First-principles data

1. a-InGaZnO4 (low density, 5.24 g/cc), O atom (neighbours Zn at 1.97 Å (which has 4 O), Zn at 1.99 Å (4 O), In at 2.15 Å (4 O), In at 2.20 Å (6 O); 2.56 Å from the defect) at an O vacancy holding one H (charge +1; as H on metal; the missing O was bonded to 2 In and 1 Zn; nearest metals In at 2.0 Å, In at 2.1 Å, Zn at 2.2 Å, Zn at 3.1 Å and Ga at 3.2 Å): LAK on r²SCAN geometries (remark: such values missed their lab check; a learned potential made the glass) C_Q (e²qQ/h) of ¹⁷O 1.87 MHz, EFG asymmetry parameter η 0.81
2. amorphous SiO2 of low density, one Kr atom, at one cell's bottleneck, in a ring of 8 Si and 8 O atoms, centred 2.72 Å from the nearest atom of the undisturbed glass, closest contact Kr to O 2.95 Å, at the transition state: r²SCAN+rVV10 (remark: the glass is a bond-switching model) harmonic vibrational frequency of the guest's highest mode with the glass atoms frozen 120 cm⁻¹, guest harm. vib. freq. (2nd highest, glass fixed) 70 cm⁻¹
3. clean Mo(110), reaction Mo(NMe2)4 → Mo(NMe2)3* + NMe2* (Mo(NMe2)4 = tetrakis(dimethylamido)molybdenum) at a full inhibitor layer of butanethiol (bound by BuSH → C4H9S* + ½ H2; 5.9 per nm²), less one molecule per cell,, in-plane cell area 1.54 nm²: optB88-vdW//r²SCAN+rVV10 (remark: not checked against measurements; from a constrained structure, not a true saddle) transition-state level, with the zero of energy at the separated reactants 5.31 eV, TS energy on the inhibited surface relative to that on the uninhibited surface, each at its best site 9.15 eV
4. clean Ru(0001), surface Ru atom (bonded to 9 Ru, and to Ti and I of the adsorbate; level with the adsorbate-free surface's top heavy atom; one of 3 alike) beside reacted TiI4 (split into I3Ti (on Ru) and I (on Ru)), θ = 0.99 nm⁻²: r²SCAN on r²SCAN+rVV10 geometries (remark: other products may be lower) ground-state q_Bader(Ru) -0.17 e, Bader charge on core-ionised Ru, counting the hole's positive charge -0.42 e, spread of initial-state Ru 3d5/2 binding-energy shifts over like sites (maximum minus minimum) 0.06 eV